Computed values

Within r2SCAN+U, CaO6Si2V in C2/c (at 300 kelvin) is found to have a frequency at which the normalised accumulated lattice thermal conductivity for 100 nm crystallites reaches 50% of 126 cm-1 and a frequency at which the normalised accumulated lattice thermal conductivity for 100 nm crystallites reaches 90% of 315 cm-1.
Within DFT (r2SCAN), CaO3Se in Pnma (at 300 kelvin) is found to have a frequency at which the normalised accumulated lattice thermal conductivity for 100 nm crystallites reaches 50% of 81 cm-1 and a frequency at which the normalised accumulated lattice thermal conductivity for 100 nm crystallites reaches 90% of 200 cm-1.
Within r2SCAN+rVV10, OP3Sr3Ta in Pnma (at 300 kelvin) is found to have a frequency at which the normalised accumulated lattice thermal conductivity for 100 nm crystallites reaches 50% of 51 cm-1 and a frequency at which the normalised accumulated lattice thermal conductivity for 100 nm crystallites reaches 90% of 97 cm-1.
Within DFT (r2SCAN), AgBa2O8P2 in C2/m (at 600 kelvin) is found to have a frequency at which the normalised accumulated lattice thermal conductivity for 100 nm crystallites reaches 50% of 50 cm-1 and a frequency at which the normalised accumulated lattice thermal conductivity for 100 nm crystallites reaches 90% of 194 cm-1.
Within r2SCAN+rVV10, olivine-type Ca2GeS4 (at 300 kelvin) is found to have a frequency at which the normalised accumulated lattice thermal conductivity for 100 nm crystallites reaches 50% of 59 cm-1 and a frequency at which the normalised accumulated lattice thermal conductivity for 100 nm crystallites reaches 90% of 153 cm-1.
Within r2SCAN+rVV10, CuSeSrTe2Y in Cmcm (at 300 kelvin) is found to have a frequency at which the normalised accumulated lattice thermal conductivity for 100 nm crystallites reaches 50% of 47 cm-1 and a frequency at which the normalised accumulated lattice thermal conductivity for 100 nm crystallites reaches 90% of 121 cm-1.
Within DFT (r2SCAN), Cs2Ni3S4 in Fmmm (at 600 kelvin) is found to have a frequency at which the normalised accumulated lattice thermal conductivity for 100 nm crystallites reaches 50% of 104 cm-1 and a frequency at which the normalised accumulated lattice thermal conductivity for 100 nm crystallites reaches 90% of 182 cm-1.
CoMgO4Sn in Imma (at 600 kelvin) was studied in r2SCAN+U, where its frequency at which the normalised accumulated lattice thermal conductivity for 100 nm crystallites reaches 50% equals 86 cm-1 and its frequency at which the normalised accumulated lattice thermal conductivity for 100 nm crystallites reaches 90% equals 258 cm-1.
Within DFT (r2SCAN), RbNd2CuS4 in Cmcm (at 600 K) is found to have a frequency at which the normalised accumulated lattice thermal conductivity for 100 nm crystallites reaches 50% of 45 cm-1 and a frequency at which the normalised accumulated lattice thermal conductivity for 100 nm crystallites reaches 90% of 104 cm-1.
As2CuGa3Te2 in P-4m2 (at 600 kelvin) was studied in r2SCAN+rVV10, where its frequency at which the normalised accumulated lattice thermal conductivity for 100 nm crystallites reaches 50% equals 59 cm-1 and its frequency at which the normalised accumulated lattice thermal conductivity for 100 nm crystallites reaches 90% equals 113 cm-1.
Ni2O6Rb2Te in C2/m (at 300 kelvin) was studied in r2SCAN+U, where its frequency at which the normalised accumulated lattice thermal conductivity for 100 nm crystallites reaches 50% equals 97 cm-1 and its frequency at which the normalised accumulated lattice thermal conductivity for 100 nm crystallites reaches 90% equals 226 cm-1.
Within r2SCAN+rVV10, Sc2Se2Te in Immm (at 600 kelvin) is found to have a frequency at which the normalised accumulated lattice thermal conductivity for 100 nm crystallites reaches 50% of 78 cm-1 and a frequency at which the normalised accumulated lattice thermal conductivity for 100 nm crystallites reaches 90% of 168 cm-1.
Within DFT (r2SCAN), Ca2ZrTiO6 in P21/c (at 600 K) is found to have a frequency at which the normalised accumulated lattice thermal conductivity for 100 nm crystallites reaches 50% of 98 cm-1 and a frequency at which the normalised accumulated lattice thermal conductivity for 100 nm crystallites reaches 90% of 318 cm-1.
cubic B7BrCr3O13 (at 300 kelvin) was studied in r2SCAN+U, where its frequency at which the normalised accumulated lattice thermal conductivity for 100 nm crystallites reaches 50% equals 80 cm-1 and its frequency at which the normalised accumulated lattice thermal conductivity for 100 nm crystallites reaches 90% equals 539 cm-1.
Within DFT (r2SCAN), O7RhSbY2 in Imma (at 600 kelvin) is found to have a frequency at which the normalised accumulated lattice thermal conductivity for 100 nm crystallites reaches 50% of 78 cm-1 and a frequency at which the normalised accumulated lattice thermal conductivity for 100 nm crystallites reaches 90% of 285 cm-1.
AgO6Se2Sr in C2/c (at 300 kelvin) was studied in DFT (r2SCAN), where its frequency at which the normalised accumulated lattice thermal conductivity for 100 nm crystallites reaches 50% equals 50 cm-1 and its frequency at which the normalised accumulated lattice thermal conductivity for 100 nm crystallites reaches 90% equals 141 cm-1.
Within r2SCAN+U, InNiO6Te in P4_2nm (at 600 kelvin) is found to have a frequency at which the normalised accumulated lattice thermal conductivity for 100 nm crystallites reaches 50% of 93 cm-1 and a frequency at which the normalised accumulated lattice thermal conductivity for 100 nm crystallites reaches 90% of 235 cm-1.
Within r2SCAN+rVV10, Ba2F2Se in I4/mmm (at 300 kelvin) is found to have a frequency at which the normalised accumulated lattice thermal conductivity for 100 nm crystallites reaches 50% of 71 cm-1 and a frequency at which the normalised accumulated lattice thermal conductivity for 100 nm crystallites reaches 90% of 239 cm-1.
Within DFT (r2SCAN), OsTe2 in Pnnm (at 300 K) is found to have a frequency at which the normalised accumulated lattice thermal conductivity for 100 nm crystallites reaches 50% of 98 cm-1 and a frequency at which the normalised accumulated lattice thermal conductivity for 100 nm crystallites reaches 90% of 155 cm-1.
Within DFT (r2SCAN), AuGeSc in F-43m (at 600 kelvin) is found to have a frequency at which the normalised accumulated lattice thermal conductivity for 100 nm crystallites reaches 50% of 49 cm-1 and a frequency at which the normalised accumulated lattice thermal conductivity for 100 nm crystallites reaches 90% of 86 cm-1.
Within DFT (r2SCAN), Lu2O4Sr in Cmcm (at 600 kelvin) is found to have a frequency at which the normalised accumulated lattice thermal conductivity for 100 nm crystallites reaches 50% of 89 cm-1 and a frequency at which the normalised accumulated lattice thermal conductivity for 100 nm crystallites reaches 90% of 192 cm-1.
Within r2SCAN+rVV10, Al2GeTe in I-42d (at 600 K) is found to have a frequency at which the normalised accumulated lattice thermal conductivity for 100 nm crystallites reaches 50% of 60 cm-1 and a frequency at which the normalised accumulated lattice thermal conductivity for 100 nm crystallites reaches 90% of 108 cm-1.
Within DFT (r2SCAN), SrP2 in P21/c (at 300 K) is found to have a frequency at which the normalised accumulated lattice thermal conductivity for 100 nm crystallites reaches 50% of 47 cm-1 and a frequency at which the normalised accumulated lattice thermal conductivity for 100 nm crystallites reaches 90% of 114 cm-1.
AuF6Sr in P-1 (at 300 kelvin) was studied in DFT (r2SCAN), where its frequency at which the normalised accumulated lattice thermal conductivity for 100 nm crystallites reaches 50% equals 63 cm-1 and its frequency at which the normalised accumulated lattice thermal conductivity for 100 nm crystallites reaches 90% equals 376 cm-1.
Ga2SSe2 in Cc (at 600 kelvin) was studied in DFT (r2SCAN), where its frequency at which the normalised accumulated lattice thermal conductivity for 100 nm crystallites reaches 50% equals 47 cm-1 and its frequency at which the normalised accumulated lattice thermal conductivity for 100 nm crystallites reaches 90% equals 87 cm-1.
O7V3 in C2/c (at 600 kelvin) was studied in r2SCAN+U, where its frequency at which the normalised accumulated lattice thermal conductivity for 100 nm crystallites reaches 50% equals 82 cm-1 and its frequency at which the normalised accumulated lattice thermal conductivity for 100 nm crystallites reaches 90% equals 549 cm-1.
Within r2SCAN+rVV10, Cu2(OH)3Cl in P21/m (at 300 K) is found to have a frequency at which the normalised accumulated lattice thermal conductivity for 100 nm crystallites reaches 50% of 75 cm-1 and a frequency at which the normalised accumulated lattice thermal conductivity for 100 nm crystallites reaches 90% of 206 cm-1.
Within DFT (r2SCAN), SrCa2F6 in I4/mmm (at 300 K) is found to have a frequency at which the normalised accumulated lattice thermal conductivity for 100 nm crystallites reaches 50% of 111 cm-1 and a frequency at which the normalised accumulated lattice thermal conductivity for 100 nm crystallites reaches 90% of 258 cm-1.
N2O3Zr3 in Cm (at 600 kelvin) was studied in DFT (r2SCAN), where its frequency at which the normalised accumulated lattice thermal conductivity for 100 nm crystallites reaches 50% equals 86 cm-1 and its frequency at which the normalised accumulated lattice thermal conductivity for 100 nm crystallites reaches 90% equals 270 cm-1.
AgAsIn2S2 in I-4m2 (at 300 kelvin) was studied in r2SCAN+rVV10, where its frequency at which the normalised accumulated lattice thermal conductivity for 100 nm crystallites reaches 50% equals 50 cm-1 and its frequency at which the normalised accumulated lattice thermal conductivity for 100 nm crystallites reaches 90% equals 122 cm-1.
Within DFT (r2SCAN), AuLaMgP2 in P3m1 (at 300 kelvin) is found to have a frequency at which the normalised accumulated lattice thermal conductivity for 100 nm crystallites reaches 50% of 93 cm-1 and a frequency at which the normalised accumulated lattice thermal conductivity for 100 nm crystallites reaches 90% of 186 cm-1.
MnPS3 in C2/m (at 300 kelvin) was studied in r2SCAN+rVV10, where its frequency at which the normalised accumulated lattice thermal conductivity for 100 nm crystallites reaches 50% equals 58 cm-1 and its frequency at which the normalised accumulated lattice thermal conductivity for 100 nm crystallites reaches 90% equals 121 cm-1.